First-principles data

Nb 6-atom cluster supported on TiN(111) with a complete NH layer occupying the next layer of N sites (lowest form found, unreacted with the surface) was studied in GGA-PBEsol (remark: the same calculation in r2SCAN+rVV10 missed its lab check; a larger cell may hold a lower, longer shape; rests on an intact structure that is metastable against reacting with the surface; the program warned about an electronic state; a cluster reacted with the surface in this method; an idealized termination; the flat form isn't level), where its average energy per atom needed to remove all atoms of the cluster from the surface to vacuum as free atoms equals 5.94 eV.

Nb_2 on α-cristobalite SiO₂(101) with 4.9 F/nm² (lowest form found, unreacted with the surface) was studied in GGA-PBEsol (remark: the same calculation in r2SCAN+rVV10 missed its lab check; rests on an intact structure that is metastable against reacting with the surface; the program warned about an electronic state; the flat form isn't level), where its average energy per atom needed to remove all atoms of the cluster from the surface to vacuum as free atoms equals 3.21 eV.

a 4-atom In cluster on bare C54-TiSi2(001) (lowest form found, unreacted with the surface) was studied in r2SCAN+rVV10 (remark: this method missed its lab check; the thin slab distorts; the surface is metastable, as it has a lower form), where its average energy per atom needed to remove all atoms of the cluster from the surface to vacuum as free atoms equals 2.81 eV.

Sb2 adsorbed on single-layer 1T-PtSe₂ (lowest form found, unreacted with the surface) was studied in GGA-PBEsol (remark: the same calculation in r2SCAN+rVV10 missed its lab check), where its average energy per atom needed to remove all atoms of the cluster from the surface to vacuum as free atoms equals 2.05 eV.

Within GGA-PBEsol, a 5-atom Bi cluster supported on H-covered Ru(0001) (one full layer of H, all in fcc hollows) (lowest form found, unreacted with the surface) (remark: the same calculation in r2SCAN+rVV10 missed its lab check; a larger cell may hold a lower, longer shape) is found to have an average energy per atom needed to remove all atoms of the cluster from the surface to vacuum as free atoms of 3.07 eV and a fragmentation energy into adsorbed clusters of 3 and 2 atoms of -1.24 eV.

a 2-atom Sn cluster on monolayer 1T-HfS2 (lowest form found, unreacted with the surface) was studied in GGA-PBEsol (remark: the same calculation in r2SCAN+rVV10 missed its lab check; the program warned about an electronic state), where its average energy per atom needed to remove all atoms of the cluster from the surface to vacuum as free atoms equals 2.56 eV.

Within HSE06+D3(BJ)//r2SCAN+rVV10, a 2-atom Ti cluster on hydroxylated α-Al₂O₃(0001), with 15.3 bridging OH per nm² (lowest form found, including any reaction with the surface) (remark: the same calculation in r2SCAN+rVV10 missed its lab check; it reacts with the surface, and a lower structure may well be missing) is found to have an average energy per atom needed to remove all atoms of the cluster from the surface to vacuum as free atoms of 4.60 eV.

Within GGA-PBEsol, an adsorbed tin cluster of 4 atoms on single-layer MoSe₂ (lowest form found, unreacted with the surface) (remark: the same calculation in r2SCAN+rVV10 missed its lab check; a much lower form may have been missed; the program warned about an electronic state; the heaped form may be barely stable, or a saddle; the flat form isn't level) is found to have an average energy per atom needed to remove all atoms of the cluster from the surface to vacuum as free atoms of 2.66 eV.

a 3-atom Sn nanocluster on the (0001) face of 4H-SiC, with one hydrogen atom bound to each outermost silicon atom (lowest form found, unreacted with the surface) was studied in GGA-PBEsol (remark: the same calculation in r2SCAN+rVV10 missed its lab check; the program warned about an electronic state), where its average energy per atom needed to remove all atoms of the cluster from the surface to vacuum as free atoms equals 2.09 eV.

a supported Nb_4 cluster on bare GaN(10-10) (lowest form found, unreacted with the surface) was studied in GGA-PBEsol (remark: the same calculation in r2SCAN+rVV10 missed its lab check; the program warned about an electronic state; the flat form isn't level), where its average energy per atom needed to remove all atoms of the cluster from the surface to vacuum as free atoms equals 6.02 eV.

an adsorbed niobium cluster of 2 atoms on single-layer WS₂ (lowest form found, unreacted with the surface) was studied in GGA-PBEsol (remark: the same calculation in r2SCAN+rVV10 missed its lab check; the program warned about an electronic state), where its average energy per atom needed to remove all atoms of the cluster from the surface to vacuum as free atoms equals 4.12 eV.

Within rev-vdW-DF2, an adsorbed Ni 4-mer on clean rutile-type TiO₂(110) (lowest form found, unreacted with the surface) (remark: the same calculation in r2SCAN+rVV10 missed its lab check; the program warned about an electronic state; depends on the slab's thickness) is found to have an average energy per atom needed to remove all atoms of the cluster from the surface to vacuum as free atoms of 3.25 eV.